{"compound": "AgCa", "space_group": "Pm-3m", "method": "r2SCAN", "DOS near EF (about ±0.4 eV) [states/eV per atom]": 0.652}
{"compound": "Rh2MnZr", "space_group": "Fm-3m", "system": "(110) facet, 8.9 Å thick layer", "method": "PBEsol", "DOS near EF (about ±0.2 eV) [states/eV per atom]": 0.541, "spin polarization near the Fermi level [%]": -8.80, "maximum local spin moment [μB]": 3.990}
{"compound": "ordered Ga0.75Al0.25P0.75Sb0.25", "space_group": "R3m", "system": "(11-20) facet, 9.9 Å thick layer", "method": "LDA", "electron affinity χ [eV]": 4.55}
{"compound": "Ir6WTa", "space_group": "P-6m2", "system": "V_Ir^{0} (site 1 of 2), 24-atom supercell, elemental reference states", "method": "r2SCAN", "ΔEf [eV]": 2.84}
{"compound": "VNb2C2", "space_group": "C2/m", "method": "PBEsol", "remark": "without LO-TO splitting", "maximum zone-center phonon frequency (no LO-TO splitting) [cm⁻¹]": 723}
{"compound": "Ga5Au2", "space_group": "C2/c", "method": "HSE06", "theoretical Eg [eV]": 0.00}
{"compound": "SnAgSc", "space_group": "P-6m2", "system": "(11-20) facet, 9.3 Å thick layer", "method": "vdW-DF", "E_vac − EF [eV]": 4.00}
{"compound": "Ta3V2Pd", "space_group": "Cmmm", "method": "MACE-MPA-0 (machine-learned potential)", "V/N [Å3/atom]": 16.0}
{"compound": "Al5Ga3N7As", "space_group": "Cm", "system": "Li_i^{0}, 32-atom simulation cell", "method": "r2SCAN+D4", "DOS near EF (about ±0.4 eV) [states/eV per atom]": 0.075}
{"compound": "Li12TaBi3O16", "space_group": "R3m", "method": "PBEsol0", "remark": "doubtful: it includes the strain energy of another functional's geometry", "mixing enthalpy with respect to I-43m Li3BiO4 and I-43m Li3TaO4 [meV/atom]": -0.467}
{"compound": "Sc6BiO12", "space_group": "R-3", "system": "(11-20) surface, 9.4 Å film", "method": "HSEsol", "E_vac − EF [eV]": 6.40}
{"compound": "Zn4Mg2S5Se", "space_group": "Cm", "system": "In_Zn (site 2 of 4), site fraction 1/12", "method": "HSE06", "theoretical largest energy gap near the Fermi level [eV]": 2.145, "maximum local spin moment [μB]": 0.242}